Calculated properties

Mn2 Ta1 Zr1 (space group P4/mmm) by DFT-r2SCAN → real dielectric function ε1(633 nm) 15, absorptive part ε2 of the complex permittivity for 633 nm light 27
Sr2Rh3O8 (space group C2/m) by DFT-r2SCAN → electron occupation of the 4d subshell per rhodium atom 7.0, centroid of the occupied Rh 4d PDOS (E_VBM = 0) -3.22 eV, electron occupation of the 2p subshell per oxygen atom 4.9, centroid of the occupied O 2p PDOS (E_VBM = 0) -3.70 eV
Ge3 Rh1 Y1 (space group Pmn2_1) by DFT-r2SCAN → DOS(EF) 0.25 per eV per atom
C20H20AsF6O4S8 (space group P-1) by r²SCAN+rVV10 → ε″ (interband, 3 eV) 2.1, ε″ (interband, 5 eV) 2.3
Cr1 O6 Sb1 Zn2 (space group P2_1/m) by r²SCAN+U → K0 202 GPa
As1 In1 N2 Ti4 (space group P-6m2) by DFT-r2SCAN → As quadrupolar coupling constant CQ (absolute value) 62.8 MHz, highest ν_NQR(As) 31.4 MHz, nitrogen electric field gradient (Vzz) -0.24 ×10²¹ V/m², EFG asymmetry (N) 0.00, N quadrupolar coupling constant CQ (absolute value) 0.116 MHz, highest ν_NQR(N) 0.087 MHz
Nb2 Ru4 Zn3 (space group P-3m1) by DFT-r2SCAN → intraband plasma frequency 2.63 eV, square root of the mean-square Fermi velocity 3.34 ×10⁵ m/s, ρλ 25.9 ×10⁻¹⁶ Ω m², minimum unscreened plasma frequency 2.09 eV, highest plasma frequency ωp in any direction 3.47 eV, ρ × λ (best axis) 15.7 ×10⁻¹⁶ Ω m²
glaserite-type Rb3NaRu2O8 by DFT-r2SCAN → basal-plane hole effective mass 13 m_e, mh* along c 29 m_e
Au6 Hf1 Ti1 (space group Pmm2) by DFT-r2SCAN → unsigned on-site spin magnetic moment (Ti, w/ SOC) 0.33 μB, total spin moment (SOC included) 0.36 μB per formula unit
Ag1 Sn1 Tm1 (space group P-62m) by DFT-r2SCAN → ΔEf -0.60 eV per atom
Al1 Cr1 Mg1 S4 (space group Imma) by DFT-r2SCAN → total magnetic moment per atom 0.00 μB/atom
Ag2Ga3Al6 (space group R-3m) by DFT-r2SCAN → PDOS(EF) of silver 4d orbitals per eV per atom of Ag 0.056, PDOS(EF) of gallium 4s orbitals per eV per atom of Ga 0.12, PDOS(EF) of gallium 4p orbitals per eV per atom of Ga 0.29, PDOS(EF) of aluminum 3p orbitals per eV per atom of Al 0.24